Computed values

formula	space group	functional	remark	highest zone-center phonon [cm⁻¹]
CrNiO₃	R3̄	HSE06 hybrid DFT	without LO-TO splitting	717